First-principles data

| crystal | space group | system | method | remark | result |
|---|---|---|---|---|---|
| clean (111) surface of copper | - | reaction [C6H6N]* + Hf(MeCp)2Me(OMe) → Me* + [C6H6N]Hf(MeCp)2(OMe) (Hf(MeCp)2Me(OMe) = methoxo(methyl)bis(methylcyclopentadienyl)hafnium) at a full inhibitor layer of aniline (bound by aniline → C6H6N* + ½ H2; 5.4 per nm²), less one molecule per cell,, supercell area 1.48 nm², p$_{gas}$ = 10 Pa | transition-state theory on rev-vdW-DF2//r²SCAN+rVV10 | not checked against measurements; a higher saddle may lie on the way; a surface atom is drawn up, over an unknown barrier; an inhibitor lifts off the surface, over an unknown barrier; from a constrained structure, not a true saddle; with estimated vibrations | Arrhenius activation energy referenced to the adsorbed state at 250 °C 1.48 eV; log10 of the surface reaction rate constant relative to the adsorbed state, k in s⁻¹, T = 250 °C -2.7; log10 of the backward rate constant (s⁻¹) at 250 °C 10.0; log10 of the reaction probability per surface collision at 250 °C -17.3 |
| H at an interstitial site in amorphous In-Ga-Zn oxide (In:Ga:Zn = 2:1:3 at. ratio) | - | 162-atom supercell, sample 5 | r2SCAN meta-GGA | a learned potential made the glass; not checked against measurements | mean energy over all O sites relative to the most stable form found, charge +1 1.03 eV; spread (standard deviation) of the site energies over all O sites, charge state +1 0.40 eV |
| aqueous Si(OSiH$_{3}$)F$_{2}$-OSiH$_{3}$ + HF + H$_{3}$O⁺ reaction (Si–O cleavage, SiO$_{2}$ cluster model) | - | extra explicit H2O: 3, etchant: 1 mol/L, preassociated, mechanism: associative | ωB97M-V/C-PCM//B3LYP-D4 | this method missed its lab check | Gibbs free energy of association of the separated reactants into the reactant complex at 25 °C 44.5 kJ mol⁻¹; G(TS1) − G(separated reactants) for Si–F bond formation with H transfer at 25 °C 70.6 kJ mol⁻¹; ΔG for forming the first intermediate, an adduct, from the separate reactants at 25 °C 57.8 kJ mol⁻¹; relative Gibbs energy of TS2 (hydrogen transfer, 25 °C, separated reactants as zero) 56.7 kJ mol⁻¹; ΔG(separated reactants → adduct Int2) at 25 °C 50.0 kJ mol⁻¹; free energy at 25 °C of the third activated complex (cleavage of the Si-O bond) with the separated reactants taken as zero 50.3 kJ mol⁻¹ |
| rhombohedral aluminium fluoride | - | W$_\text{Al}$ defect | r²SCAN with HSE06 band edges | - | lowest stable charge state q -2 e |
| (2×2)-O/Ru(0001) (0.25 ML, hcp hollow) | - | surface Ru atom (bonded to 9 Ru, and to N of the adsorbate; 1.1 Å below the adsorbate-free surface's top heavy atom) beside intact adsorbed imidazole, 0.99 nm⁻² coverage | r²SCAN ΔSCF on r²SCAN+rVV10 geometries | its lab check passed, but had no case like this | binding energy E$_{b}$ of the ruthenium 3d5/2 level with respect to the Fermi energy after calibration to one experimental line 279.72 eV; Ru 3d5/2 chemical shift referenced to the substrate's own Ru 3d5/2 line -0.28 eV; initial-state contribution to the Ru 3d5/2 core-level shift relative to the substrate peak -0.25 eV; final-state (screening) contribution to the Ru 3d5/2 binding energy shift from the substrate line -0.03 eV |
| amorphous-phase InGaZnO$_{4}$ | - | Zn atom (bonded to 4 O; 3.61 Å from the defect) at an O vacancy holding two H (charge 0; as two H on metals; the missing O was bonded to 2 Ga and 1 Zn; nearest metals Ga at 1.9 Å, Zn at 2.1 Å, Ga at 2.5 Å, Ga at 3.1 Å and Zn at 3.4 Å) | r2SCAN meta-GGA | not checked against measurements; a learned potential made the glass; with the core hole its sign may differ | initial-state ΔBE(Zn 1s) vs. the Zn mean in the defect-free film 0.40 eV; initial-state ΔBE(Zn 1s) vs. the same atom without the defect 0.22 eV |
| La3PbC | Pm-3m | r2SCAN structure | r²SCAN + SOC | - | Fermi velocity averaged over the Fermi surface 4.44 ×10⁵ m/s |
| Cu$_{2}$O(100) with bridging OH at an areal density of 5.6/nm², standing in for copper's native oxide | - | reaction TiCl4 → TiCl3* + Cl* (with one of the surface's OH pulled off it and onto the Ti, so that the unit has no bond to the surface), supercell area 1.43 nm², p$_{gas}$ = 10 Pa | transition-state theory on r²SCAN+rVV10 | this method missed its lab check on sticking probabilities; includes a rearrangement of the surface | log10(A / s⁻¹) for the reaction from the adsorbed state at 250 °C 12.3; log10 of the surface reaction rate constant relative to the adsorbed state, k in s⁻¹, T = 250 °C 11.9 |
| a-HfO$_{2}$ (6.7 OH/nm²) | - | tricarbonyl(trimethylenemethane)ruthenium adsorbed on a full inhibitor layer of 3-hexyne (bound by hexyne + H* → C6H11*; 2.5 per nm²), 1.19 nm² surface unit cell | transition-state theory on optB88-vdW//r²SCAN+rVV10 | not checked against measurements; one patch of a glass that a learned potential made; with estimated vibrations | activation energy of non-dissociative desorption at 250 °C (Arrhenius) 0.68 eV; log10 of the molecular desorption rate constant in s⁻¹ at 150 °C 9.5; log10 of the molecular desorption rate constant in s⁻¹ at 250 °C 11.1; log10 of the molecular desorption rate constant in s⁻¹ at 350 °C 12.1 |
| diamond cubic Si | Fd-3m | interstitial Mn, in its lowest form at each charge | r2SCAN meta-GGA | - | relaxation volume ΔV$_{rel}$ of the 0 charge state 2.1 Å³; slope of the defect formation energy versus biaxial strain in the (001) plane (tensile positive) for charge state 0 -16 meV/%; strain sensitivity of the defect formation energy under [110] uniaxial tensile stress, signed minimum over orientations (q = 0) -14 meV/%; strain derivative of the defect formation energy for uniaxial stress along [110] (tensile strain positive), charge state 0, maximum over defect orientations 0 meV/% |
| amorphous oxide with a metal composition of In:Ga:Zn = 10:1:1 | - | In atom (bonded to 6 O at 2.12 to 2.33 Å), quenched, defect-free, sample ID 3 | HSE06 on r²SCAN geometries | such values missed their lab check, which had only other elements; a learned potential made the glass | indium-115 quadrupolar coupling C_Q 165 MHz |
| bare Ag(111) | - | ordered monolayer of the phosphonic acid C18H39O3P (R-PO(OH)2 → RPO3H* + ½ H2, R = octadecyl), 3.97 molecules per nm², 2 per cell | r²SCAN+rVV10 on rev-vdW-DF2 geometries | not checked against measurements | reaction energy per molecule relative to the uncoated surface and gas-phase molecules (negative = favorable) -2.85 eV; surface work function prior to functionalisation 4.55 eV |
| the reaction CoH(tmeda)Cl* + H* → Co(tmeda)Cl* + H2* on Al/Co-terminated CoAl(110) | - | tmeda: tetramethylethylenediamine | harmonic transition-state theory on optB88-vdW//rev-vdW-DF2 | the same calculation in rev-vdW-DF2 missed its lab check on barriers; the program warned about an electronic state | base-10 logarithm of the per-site forward rate constant in s⁻¹ at 200 °C and unit coverages -4.6; base-10 logarithm of the per-site forward rate constant in s⁻¹ at 300 °C and unit coverages -1.4; base-10 logarithm of the per-site forward rate constant in s⁻¹ at 400 °C and unit coverages 0.9 |
| platinum | Fm$\bar{3}$m, no. 225 | substrate-free layer, 1.36 nm thick, parallel to the (111) plane, 6-layer slab | DFT (PBEsol) | - | optimized spacing between layers 1 and 2, counted from the top surface 2.281 Å; optimized spacing between layers 2 and 3, counted from the top surface 2.250 Å; optimized spacing between layers 3 and 4, counted from the top surface 2.242 Å |
| amorphous InGaO_x (In/Ga = 1/5) | - | O atom (bonded to 3 Ga at 1.89 to 1.97 Å), quenched, defect-free, sample ID 1 | r2SCAN meta-GGA | such values missed their lab check; a learned potential made the glass | NQCC C_Q for ¹⁷O 7.23 MHz; η (EFG) 0.21 |
| aqueous cleavage of the Ti-O bond of Ti(OH)3-OSi(OH)3 (a cluster model of a silicate of Ti) by acid hydrolysis with H3O⁺ | - | 3 additional explicit water molecules, 1 M etchant, hydrolysis | r²SCAN-D4/SMD//B3LYP-D4 | this method missed its lab check; includes the metal's uptake of water; the metal may hold too few waters; forms with a further bridge, which can be much lower, were left out | Gibbs free energy of association of the separated reactants into the reactant complex at 25 °C -2.2 kJ mol⁻¹; transition-state Gibbs energy with respect to the separated reactants (Ti–O scission, 25 °C) 29.5 kJ mol⁻¹; Gibbs free energy of the product complex relative to the separated reactants at 25 °C 29.3 kJ mol⁻¹ |
| [In(C$_{10}$H$_{12}$N$_{2}$O$_{8}$)(H$_{2}$O)$_{2}$]⁻(aq) | - | dodecahedral, singlet, ligand bound by 2 amine N and 4 carboxyl O; ligand, in any protonation state: ethylenediaminetetraacetate | ωB97M-V/SMD//B3LYP-D4 with no outer waters | - | intrinsic atomic orbital (IAO) charge of the In atom 1.41 e; intrinsic atomic orbital charge on the ethylenediaminetetraacetate ligand -2.63 e; mean IAO charge of the aqua ligands 0.11 e; net atomic charge of the most positive H from IAO population analysis 0.420 e |
| ethylenediamine-assisted hydrolysis of the Si–N bond in the silicon nitride cluster model Si(NH$_{2}$)$_{3}$-N(SiH$_{3}$)$_{2}$ in aqueous solution | - | plus 3 explicit H2O, etchant conc. 1 M, proceeding associatively | LC-ωPBE-D3(BJ)/SMD//B3LYP-D4 | this method missed its lab check; probably overstates the barrier, as another protonated group would leave first; ωB97M-V's Si-N barriers are far below those from measured etch rates | Gibbs energy of activation at 25 °C taken as the largest increase from the reactants or any preceding minimum on or off the reaction path 93.2 kJ mol⁻¹; log₁₀(k$_{TST}$/s⁻¹) per bond (25 °C, [etchant] = 1 M) -3.5 |
| scandium trialuminide | Pm$\bar{3}$m, no. 221 | - | r2SCAN meta-GGA | not checked against measurements | area-normalised bulk conductance in the ballistic limit ([010] direction, 300 K) 0.581 ×10¹⁵ S/m² |
| AlH(N(CH3)2)2 adsorbed on Al-terminated γ-TiAl(110) | - | - | rev-vdW-DF2 | this method missed its lab check | E$_{ads}$ (negative if bound) -2.86 eV; ΔE$_{form}$ (ref. Al(s), CH$_{4}$(g), NH$_{3}$(g), H$_{2}$(g)) 0.79 eV |
| amorphous In-Ga-Zn oxide (In:Ga:Zn = 1:2:1) | - | In atom (bonded to 6 O; to 5 O without the defect; 3.87 Å from the defect) at an O vacancy (charge +2; the missing O was bonded to 2 In and 1 Ga; nearest metals Ga at 2.0 Å, In at 2.0 Å, In at 2.9 Å, In at 3.4 Å and Ga at 3.5 Å) | LAK on r²SCAN geometries | such values missed their lab check, which had only other elements; a learned potential made the glass; includes a lasting rearrangement of the glass | indium-115 quadrupolar coupling C_Q 197 MHz |
| amorphous InZnO_x (In/Zn = 1/3) | - | O atom (bonded to 4 Zn; 3.33 Å from the defect) at an O vacancy holding one H (charge -1; as H on metal; the missing O was bonded to 1 In and 3 Zn; nearest metals Zn at 1.5 Å, Zn at 1.7 Å, Zn at 1.8 Å, Zn at 2.6 Å and Zn at 2.9 Å) | LAK on r²SCAN geometries | such values missed their lab check; a learned potential made the glass; metals trap two of the electrons, and in HSE06 such forms are almost never as stable as charge +1 | NQCC C_Q for ¹⁷O -1.66 MHz |
| gas-phase ion-pair formation e⁻ + SiMe3(StBu) → SiMe3⁺ + StBu⁻ + e⁻ | - | - | r²SCAN-D4//ωB97X-D3(BJ) | not checked against measurements | thermochemical threshold E$_{th}$(0 K) 7.98 eV |
| a free-standing (011) film of 4 cation layers cut from polar orthorhombic (Pca21) Hf0.5Zr0.5O2 | - | polar axis c, Hf and Zr in alternate planes, with 1 × (OH⁻ added on the positive face and H⁺ added on the negative face) per 37 Å² cell | r²SCAN+rVV10 | not checked against measurements | E$_{surf}$ (mean of both faces, relative to the crystal and free H2O at 0 K) 1.29 J/m2; formation energy relative to monoclinic P21/c bulk and gas-phase H$_{2}$O at 0 K 794.6 meV per cation; E(parent bulk) − E(monoclinic P21/c bulk) 38.7 meV per cation; H$_{2}$O adsorption energy per pair of charges placed on the faces, relative to the clean slab (negative if exothermic) -3.421 eV |
| bulk SiGe (F-43m) in which 1.56% of the silicon sites are occupied by gallium (impurity density 3.7×10²⁰ cm⁻³) | - | ordered alloy supercell, periodic charge-neutral doping, pristine r2SCAN lattice constants, SOC not included | r2SCAN meta-GGA | not checked against measurements | carrier group velocity at the Fermi surface divided by that of the pristine host band, corrected for the array's zone folding 0.98; retained spectral weight (unfolded band, Fermi surface) 94 %; gallium admixture in the band at the Fermi energy 2.8 %; contribution of the replaced host atom to the band at the Fermi surface before doping 0.6 % |
| amorphous Si4O5N2 | - | one Kr atom, at one cell's lowest site, centred 2.63 Å from the nearest atom of the undisturbed glass, closest contact Kr to O 2.85 Å | r²SCAN on r²SCAN+rVV10 geometries | not checked against measurements; a learned potential made the glass | solution energy (relative to the free gas, negative if bound) 0.47 eV |
| the gas-phase reaction SiCpH3 → SiCpH2 + H | - | - | ωB97M-V//PBE0-D3(BJ) | - | bond dissociation enthalpy (BDE) at 298 K 387.0 kJ mol⁻¹; ΔG$_{rxn}$ at 298 K and 1 bar 350 kJ mol⁻¹; ΔG$_{rxn}$ at 500 K and 1 bar 325 kJ mol⁻¹; ΔG$_{rxn}$ at 700 K and 1 bar 298 kJ mol⁻¹ |
| β-Si3N4(0001) with 6.0 NH2 and 6.0 NH per nm² | - | etch step (*N)SiF3 + MeOH(g) → *NH + SiF3(OCH3)(g) (MeOH breaking the last Si-N back bond; once the site has reacted with 2 HF; the site also has a dative bond), 1.50 nm² cell | rev-vdW-DF2//r²SCAN+rVV10 | r2SCAN+rVV10 missed its lab check on barriers; the reference surface relaxed to a lower form | intrinsic activation barrier (referenced to the adsorbed reactants) 0.91 eV; relative TS energy (separated reactants = 0) 0.38 eV; reverse barrier from the adsorbed products 1.33 eV |
| gas-phase dissociative electron attachment e⁻ + SnMe3(NC4H8) → SnMe2(NC4H8) + CH3⁻ | - | ligand: pyrrolidino | PBE0-D3(BJ)//ωB97X-D3(BJ) | not checked against measurements | thermochemical threshold E$_{th}$(0 K) 2.79 eV |
| CNH* → CN* + H* on the Mo/N-terminated β-Mo$_{2}$N(001) surface | - | - | harmonic transition-state theory on optB88-vdW//rev-vdW-DF2 | the same calculation in rev-vdW-DF2 missed its lab check on barriers | log10 of the backward rate constant in site⁻¹ s⁻¹ at 300 °C and unit coverages 3.3 |
| the gas-phase dissociative ionization e⁻ + InMe2(dmp) → InMe2⁺ + dmp + 2 e⁻ | - | dmp: 3-dimethylaminopropyl | PBE0-D3(BJ)//ωB97X-D3(BJ) | not checked against measurements | thermochemical threshold E$_{th}$(0 K) 8.89 eV |
| polar orthorhombic (Pca21) ZrO2 with Si on 6.25% of the cation sites, with the dopants filling adjacent cation planes in turn, normal to the polar phase's b axis | - | stress-free, Zr30Si2O64 cell, single domain, axis 1 the long one and 3 along the polarization as counted from fluorite | r2SCAN meta-GGA | not checked against measurements | piezoelectric tensor element e33 -1.97 C/m2; piezoelectric tensor element e31 -1.67 C/m2; piezoelectric tensor element e32 -1.43 C/m2; piezoelectric tensor element e15 -0.31 C/m2; piezoelectric tensor element e24 1.32 C/m2 |